DFT results

compound & symmetry & case & functional & result \\
\hline
AuBi2Sc6 & #189 & 197Au Mössbauer spectroscopy & r²SCAN & quadrupole splitting (Au) 0.90 mm/s; field gradient Vzz (Au) 8.50 ×10²¹ V/m²; field gradient's asymmetry (Au) 0.00 \\
AuCu2Hf & #59 & 197Au Mössbauer spectroscopy & r²SCAN & quadrupole splitting (Au) 1.11 mm/s; field gradient Vzz (Au) 10.1 ×10²¹ V/m²; field gradient's asymmetry (Au) 0.44 \\
AuLa2P3Pt4 & #115 & 197Au Mössbauer spectroscopy & r²SCAN & quadrupole splitting (Au) 0.81 mm/s; field gradient Vzz (Au) 7.60 ×10²¹ V/m²; field gradient's asymmetry (Au) 0.00 \\
BaGe2Ir2 & #139 & 193Ir Mössbauer spectroscopy & r²SCAN & quadrupole splitting (Ir) 1.63 mm/s; field gradient Vzz (Ir) 10.6 ×10²¹ V/m²; field gradient's asymmetry (Ir) 0.00 \\
epsilon-AuSn2 & - & 197Au Mössbauer spectroscopy & r²SCAN & quadrupole splitting (Au) 1.49 mm/s; field gradient Vzz (Au) 13.8 ×10²¹ V/m²; field gradient's asymmetry (Au) 0.32 \\
CaPtAuGe2 & P4/nmm & 197Au Mössbauer spectrum & r²SCAN & quadrupole splitting (Au) -0.23 mm/s; field gradient Vzz (Au) -2.15 ×10²¹ V/m²; field gradient's asymmetry (Au) 0.00 \\
CaIrY3 & #11 & 193Ir Mössbauer spectroscopy & r²SCAN & quadrupole splitting (Ir) -3.82 mm/s; field gradient Vzz (Ir) -24.1 ×10²¹ V/m²; field gradient's asymmetry (Ir) 0.42 \\
BaAuIn5 & P4/mmm & 197Au Mössbauer spectrum & r²SCAN & quadrupole splitting (Au) 0.01 mm/s; field gradient Vzz (Au) 0.107 ×10²¹ V/m²; field gradient's asymmetry (Au) 0.00 \\